DFT results

MACE-MPA-0+D3(BJ) (machine-learned potential) predicts that ZnBiI (Cmcm) (+1.6% uniaxial strain along [001], other dimensions held) has an E_strained − E_unstrained of 1.071 meV per atom and a uniaxial normal stress (compression negative) of 0.615 GPa.

PET-OMat-S (machine-learned potential) predicts that Cs3RbTe2 (P-4m2) (-0.75% biaxial strain in the (001) plane) has an E_strained − E_unstrained of 0.392 meV per atom and an average in-plane stress (tensile positive) of -0.140 GPa.